B20 ruthenium monosilicide | PET-MAD-S 1.6 (machine-learned potential) | lowest optical phonon at the zone centre (negative if imaginary): 137.6 cm⁻¹
rhombohedral germanium monotelluride | PET-OMat-S (machine-learned potential) | lowest optical phonon at the zone centre (negative if imaginary): 97.33 cm⁻¹
TiSi2O6 (space group C222), at 6 GPa | DFT-PBEsol | lowest optical phonon at the zone centre (negative if imaginary): -126.0 cm⁻¹
InScN$_2$ (space group R-3m, rhombohedral), +3% uniaxial strain along [0001], other dimensions held | DFT-r2SCAN | lowest optical phonon at the zone centre (negative if imaginary): 119.8 cm⁻¹ | mean electronic relative permittivity: 8.316 | long-wavelength refractive index (mean over directions): 2.884
Ag3NbSe4 (space group P-43m) | PBE+D3(BJ)-ATM | lowest optical phonon at the zone centre (negative if imaginary): 36.16 cm⁻¹ | mean electronic relative permittivity: 6.081
SiGe (space group Pmm2, orthorhombic), +1.5% biaxial strain in the (001) plane | PET-MAD-S 1.6 (machine-learned potential) | lowest optical phonon at the zone centre (negative if imaginary): 74.06 cm⁻¹
WTi (space group Cmmm, orthorhombic), +3% uniaxial strain along [010], other dimensions held | DFT-PBEsol | lowest optical phonon at the zone centre (negative if imaginary): 147.7 cm⁻¹
Ga$_2$YN$_3$ (space group Immm, orthorhombic) | DFT-r2SCAN | lowest optical phonon at the zone centre (negative if imaginary): -264.8 cm⁻¹
Zn$_2$SeTe (space group R3m, rhombohedral) | DFT-PBEsol | lowest optical phonon at the zone centre (negative if imaginary): 45.29 cm⁻¹
CsNaHI (space group P4mm) | SevenNet-l3i5+D3(BJ) (machine-learned potential) | lowest optical phonon at the zone centre (negative if imaginary): 30.26 cm⁻¹
Ti$_2$N$_2$O (space group Cmc2$_1$, orthorhombic) | MACE-MPA-0 (machine-learned potential) | lowest optical phonon at the zone centre (negative if imaginary): 79.71 cm⁻¹
wurtzite aluminium phosphide (space group P6$_3$mc, hexagonal) | PET-OMAD-S (machine-learned potential) | lowest optical phonon at the zone centre (negative if imaginary): 95.34 cm⁻¹
scandium niobate (ScNbO$_4$) (space group P2$_1$/c, monoclinic) | MACE-MPA-0 (machine-learned potential) | lowest optical phonon at the zone centre (negative if imaginary): -148.2 cm⁻¹
Cu2O (space group Pn-3m), +4.5% uniaxial strain along [110], other dimensions held | DFT-PBE | lowest optical phonon at the zone centre (negative if imaginary): 74.25 cm⁻¹
NbMn$_3$Li$_2$O$_8$ (space group C2/m, monoclinic) | PET-OMat-S (machine-learned potential) | lowest optical phonon at the zone centre (negative if imaginary): -195.7 cm⁻¹
anti-NiAs-type niobium mononitride, -1% biaxial strain in the (0001) plane | PET-OMat-S (machine-learned potential) | lowest optical phonon at the zone centre (negative if imaginary): 193.8 cm⁻¹